Simulation summary

Nb2Zr2HfN5 (R3m, no. 160), +1.6% biaxial strain in the (0001) plane | r2SCAN (remark: doubtful) | total energy per atom referenced to zero strain 7.220 meV atom⁻¹
Cr3Mo4TiN8 (P3m1, no. 156), -3% biaxial strain in the (0001) plane | MACE-MPA-0 (machine-learned potential) | total energy per atom referenced to zero strain 37.88 meV atom⁻¹ | mean in-plane stress (negative in compression) -22.65 GPa
BiSb3SeTe5 (R3m, no. 160), +0.75% shear strain between [100] and [010] | MACE-MPA-0+D3(BJ) (machine-learned potential) | total energy per atom referenced to zero strain 0.122 meV atom⁻¹ | shear stress τ 0.166 GPa
niobium phosphide (I4_1md, no. 109), -1% biaxial strain in the (001) plane | MACE-MPA-0 (machine-learned potential) | total energy per atom referenced to zero strain 4.016 meV atom⁻¹ | mean in-plane stress (negative in compression) -4.213 GPa
Mg2TiGeO6 (R3), -0.8% biaxial strain in the (0001) plane | rigid-ion Morse (force field) | total energy per atom referenced to zero strain 1.802 meV atom⁻¹ | mean in-plane stress (negative in compression) -3.556 GPa
Fe2Mn (C2/m, no. 12), -2.25% uniaxial strain along [100] | MACE-MPA-0 (machine-learned potential) (remark: doubtful) | total energy per atom referenced to zero strain 3.483 meV atom⁻¹ | applied uniaxial stress (σ > 0 for tension) -4.640 GPa
zabuyelite (lithium carbonate) (C2/c, no. 15), +2.4% biaxial strain in the (001) plane, other dimensions held | PBEsol | total energy per atom referenced to zero strain 5.857 meV atom⁻¹ | mean in-plane stress (negative in compression) 4.436 GPa
ordered In0.25Ga0.375Al0.375N (Pm, no. 6), +2.25% shear strain between [001] and [010] | PBE | total energy per atom referenced to zero strain 1.439 meV atom⁻¹ | shear stress τ 1.664 GPa
GeSi2O6 (C2, no. 5), +2% uniaxial strain along [001], other dimensions held | rigid-ion Morse (force field) | total energy per atom referenced to zero strain 1.310 meV atom⁻¹ | applied uniaxial stress (σ > 0 for tension) 1.485 GPa
Zn3Mg4O7 (R-3m, no. 166), +2.25% uniaxial strain along [0001], other dimensions held | MACE-MPA-0 (machine-learned potential) | total energy per atom referenced to zero strain 4.670 meV atom⁻¹ | applied uniaxial stress (σ > 0 for tension) 6.651 GPa
Ca3GeS (Imma), -1.5% uniaxial strain along [010] | PET-OMat-S+D3(BJ) (machine-learned potential) | total energy per atom referenced to zero strain 1.107 meV atom⁻¹ | applied uniaxial stress (σ > 0 for tension) -0.880 GPa
ordered Si0.5Ge0.5 (Pmm2, no. 25), +0.8% biaxial strain in the (001) plane | vdW-DF | total energy per atom referenced to zero strain 1.180 meV atom⁻¹ | mean in-plane stress (negative in compression) 1.033 GPa
WMoN2 (P-3m1), +0.5% biaxial strain in the (0001) plane | MACE-MPA-0 (machine-learned potential) | total energy per atom referenced to zero strain 1.433 meV atom⁻¹ | mean in-plane stress (negative in compression) 4.542 GPa
ordered Ge0.75Si0.25 (P3m1, no. 156), +0.75% biaxial strain in the (0001) plane | PBEsol | total energy per atom referenced to zero strain 1.352 meV atom⁻¹ | mean in-plane stress (negative in compression) 1.319 GPa
K2Te (Fm-3m), +1% biaxial strain in the (110) plane, other dimensions held | MACE-MPA-0 (machine-learned potential) | total energy per atom referenced to zero strain 0.980 meV atom⁻¹ | mean in-plane stress (negative in compression) 0.331 GPa
In3PAs2 (Pmm2, no. 25), +2% biaxial strain in the (001) plane, other dimensions held | PBEsol | total energy per atom referenced to zero strain 8.321 meV atom⁻¹ | mean in-plane stress (negative in compression) 2.346 GPa
ordered BaHf0.25Zr0.25Ti0.5O3 (I4/mmm, no. 139), +1% biaxial strain in the (001) plane, other dimensions held | PET-OMat-S (machine-learned potential) | total energy per atom referenced to zero strain 3.243 meV atom⁻¹ | mean in-plane stress (negative in compression) 3.587 GPa
scrutinyite-type stannic oxide, +1% biaxial strain in the (010) plane | PBEsol | total energy per atom referenced to zero strain 2.034 meV atom⁻¹ | mean in-plane stress (negative in compression) 2.985 GPa
ordered ZnS0.875Se0.125 (P3m1, no. 156), +0.75% biaxial strain in the (0001) plane | MACE-MPA-0 (machine-learned potential) | total energy per atom referenced to zero strain 1.019 meV atom⁻¹ | mean in-plane stress (negative in compression) 1.042 GPa
Mg3PAs (Cmme, no. 67), -3% biaxial strain in the (100) plane, other dimensions held | PBE | total energy per atom referenced to zero strain 18.70 meV atom⁻¹ | mean in-plane stress (negative in compression) -4.650 GPa
ZrMoN2 (C2/m), -0.8% biaxial strain in the (001) plane | PET-MAD-S 1.6 (machine-learned potential) | total energy per atom referenced to zero strain 1.664 meV atom⁻¹ | mean in-plane stress (negative in compression) -2.997 GPa
wurtzite boron nitride, -1% uniaxial strain along [11-20] | non-SCC DFTB (tight binding) | total energy per atom referenced to zero strain 1.400 meV atom⁻¹ | applied uniaxial stress (σ > 0 for tension) -7.141 GPa
Al12MoCrTi2 (P4/mmm, no. 123), +2.25% uniaxial strain along [100] | MACE-MPA-0 (machine-learned potential) | total energy per atom referenced to zero strain 2.233 meV atom⁻¹ | applied uniaxial stress (σ > 0 for tension) 2.116 GPa
NaLiO (P4/nmm, no. 129), -1.6% biaxial strain in the (001) plane | MACE-MPA-0+D3(BJ) (machine-learned potential) | total energy per atom referenced to zero strain 2.108 meV atom⁻¹ | mean in-plane stress (negative in compression) -2.249 GPa
ordered Ge0.5Si0.5O2 (C2, no. 5), -0.75% biaxial strain in the (001) plane | PBEsol | total energy per atom referenced to zero strain 0.483 meV atom⁻¹ | mean in-plane stress (negative in compression) -0.450 GPa
MnFePd3Ni3 (P-4m2), +0.5% uniaxial strain along [110] | SevenNet-0 (machine-learned potential) | total energy per atom referenced to zero strain 0.137 meV atom⁻¹ | applied uniaxial stress (σ > 0 for tension) 0.676 GPa
Ga8Se5S3 (P3m1), -3% biaxial strain in the (0001) plane | MACE-MPA-0+D3(BJ) (machine-learned potential) | total energy per atom referenced to zero strain 19.18 meV atom⁻¹ | mean in-plane stress (negative in compression) -4.627 GPa
ordered Cd0.8Hg0.2Te (R3m, no. 160), +0.8% biaxial strain in the (0001) plane | PBEsol | total energy per atom referenced to zero strain 0.850 meV atom⁻¹ | mean in-plane stress (negative in compression) 0.576 GPa
Sc2AlN3 (I4/mmm), +1.2% biaxial strain in the (110) plane | PBE | total energy per atom referenced to zero strain 3.723 meV atom⁻¹ | mean in-plane stress (negative in compression) 4.740 GPa
In6P4SbAs (C2, no. 5), +5.4% shear strain between [100] and [010] | PET-MAD-S 1.6+D3(BJ) (machine-learned potential) | total energy per atom referenced to zero strain 8.858 meV atom⁻¹ | shear stress τ 2.010 GPa
Li2CdMn3O8 (R-3m), +3% biaxial strain in the (11-20) plane, other dimensions held | MACE-MPA-0 (machine-learned potential) | total energy per atom referenced to zero strain 13.64 meV atom⁻¹ | mean in-plane stress (negative in compression) 5.763 GPa
rhombohedral double perovskite TaBiBa2O6, +3% biaxial strain in the (10-10) plane, other dimensions held | CHGNet 0.3.0 (machine-learned potential) | total energy per atom referenced to zero strain 19.93 meV atom⁻¹ | mean in-plane stress (negative in compression) 6.540 GPa